First-principles data

We ran WC on a (0 1 0) slab of Ga₅NPAs₃ [Cm, monoclinic] (5.7-Å-thick slab) (remark: doubtful: it includes the strain energy of another functional's geometry) and found that its γ_surf is 0.75 J m⁻².

When the neutral point defect Al_In (site 5 of 5) in In₅AlP₅As [Pm, monoclinic] (24-atom supercell, referenced to the pure elements) is calculated with r²SCAN+D4, the energy of formation is -0.62 eV.

We ran PET-OMat-S (machine-learned potential) on Hf₂Zr₄FeSn₂ [Amm2, orthorhombic] and found that its bulk modulus K is 107 GPa.

We ran PBEsol on the point defect Fe_Ni (13-fold site) in Ni₈N [Fm3̄m, cubic] (on 1 of 32 sublattice sites) and found that its density of electronic states g(E) within roughly 0.4 eV on either side of the Fermi level is 1.435 states/eV per atom, its spin polarization P close to the Fermi level is -33.39 %, its cell spin magnetic moment is 11.71 Bohr magnetons and its highest spin moment of any atom is 2.202 Bohr magnetons.

When the (11-20) surface of YTlSSe [P63mc] (8.0 Å film) is calculated with HSE06, the CBM depth below vacuum is 2.22 eV.

When Pt₂Ni₃Al₅ [P2/m, monoclinic] is calculated with HSE06, the calculated band gap E_g is 0.00 eV.

We ran HSE06 on the (010) surface of Ag2CuAl2 [Imm2] (3.8 Å film) and found that its electron work function is 4.05 eV.

We ran GAM on the neutral point defect V_Sn (10-fold site) in Y₃NiSn₅ [P31m, trigonal] (27-atom supercell) and found that its density of electronic states g(E) within roughly 0.4 eV on either side of the Fermi level is 0.613 states/eV per atom.

When a (1 0 0) slab of SrAg₃Ga₂ [C2/m, monoclinic] (14.8-Å-thick slab) is calculated with HSEsol, the electron work function is 3.32 eV.

When a (0 0 1) slab of Pd₂Al [Pnma, orthorhombic] (3.9-Å-thick slab) is calculated with PBEsol, the calculated band gap E_g is 0.00 eV.

When a (1 0 0) slab of TiPd₂Au₄ [C2/m, monoclinic] (9.0-Å-thick slab) is calculated with HSE06, the density of electronic states g(E) within roughly 0.2 eV on either side of the Fermi level is 0.372 states/eV per atom.

When LaCrF₆ [Fm3̄m, cubic] is calculated with r²SCAN+rVV10, the net magnetization is 0.38 μB/atom.

We ran HSE06 on BaNiSnGe₂ [I4mm, tetragonal] and found that its density of electronic states g(E) within roughly 0.4 eV on either side of the Fermi level is 0.320 states/eV per atom.

We ran rev-vdW-DF2 on the point defect Ga_Pb in PbZnSe₂ [P6₃mc, hexagonal] (on 1 of 8 sublattice sites) and found that its cell spin magnetic moment is 0.998 Bohr magnetons and its highest spin moment of any atom is 0.244 Bohr magnetons.

When Ta₃MoRu₁₀Co₂ [I4/mmm, tetragonal] is calculated with PBEsol, the average volume per atom is 13.8 Å³ per atom.

When the neutral point defect Cᵢ in MgNi₂Al [Fm3̄m, cubic] (32-atom supercell) is calculated with r²SCAN-L, the density of electronic states g(E) within roughly 0.4 eV on either side of the Fermi level is 0.482 states/eV per atom.

When In₂PbBr₆ [R3, rhombohedral] is calculated with r2SCAN, the calculated widest gap in the density of states around E_F is 2.263 eV and the calculated HOMO-LUMO gap is 2.263 eV.

When a (0001) slab of Mn₂Ga₂Si [P3̄m1, trigonal] (14.9-Å-thick slab) is calculated with HSE06 (remark: doubtful: it includes the strain energy of another functional's geometry), the γ_surf is 1.05 J m⁻².

We ran rev-vdW-DF2 on the neutral point defect Al_Ga in YPt₄GaAl₂ [R3̄m, rhombohedral] (32-atom supercell) and found that its density of electronic states g(E) within roughly 0.4 eV on either side of the Fermi level is 0.258 states/eV per atom.

We ran HSE06 on a (0 1 0) slab of Rb₄Hg₂O [C2/m, monoclinic] (6.3-Å-thick slab) and found that its density of electronic states g(E) within roughly 0.2 eV on either side of the Fermi level is 0.519 states/eV per atom.

We ran HISS on the (001) surface of BaPd8P2 [C2/m] (22.5 Å film) and found that its density of electronic states g(E) within roughly 0.2 eV on either side of the Fermi level is 0.259 states/eV per atom.

When a (1 0 1) slab of AuAl [P4/nmm, tetragonal] (8.8-Å-thick slab) is calculated with PBEsol, the density of electronic states g(E) within roughly 0.2 eV on either side of the Fermi level is 0.383 states/eV per atom.

When a (0 1 0) slab of Ge₅S₂SeTe₂ [Cm, monoclinic] (4.0-Å-thick slab) is calculated with HISS, the CBM depth below vacuum is 3.97 eV.

When a (0 0 1) slab of Cu₂ZrS₃ [C2/m, monoclinic] (19.2-Å-thick slab) is calculated with HSE06, the calculated E_g^dir is 1.442 eV.